* RhPdCuAl (F-43m), at 6 GPa: HSE06 (remark: without LO-TO splitting) highest optical phonon frequency at Γ 296 cm⁻¹
* MgAu₂AgAl₂ (P3̄m1, no. 164): PBEsol (remark: without LO-TO splitting) highest optical phonon frequency at Γ 269 cm⁻¹
* Sc₂In₂AlN₅ (R3̄m, no. 166), P = 4.5 GPa: r2SCAN (remark: without LO-TO splitting) highest optical phonon frequency at Γ 696 cm⁻¹
* Sb₂Se₂Te (R3̄m, no. 166), -2% uniaxial strain parallel to [112̄0]: rVV10 (remark: without LO-TO splitting) highest optical phonon frequency at Γ 181 cm⁻¹
* RbNa₂H₂F (I4/mmm, no. 139): r2SCAN (remark: without LO-TO splitting) highest optical phonon frequency at Γ 969 cm⁻¹
* Zr₂SSeTe₂ (P3m1, no. 156): r2SCAN+rVV10 (remark: without LO-TO splitting) highest optical phonon frequency at Γ 291 cm⁻¹
* WCoCuAl (P4mm): PET-OMat-S (machine-learned potential) (remark: without LO-TO splitting) highest optical phonon frequency at Γ 352 cm⁻¹
* CdZrGeO₅ (C2/c, no. 15): MACE-MPA-0 (machine-learned potential) (remark: without LO-TO splitting) highest optical phonon frequency at Γ 796 cm⁻¹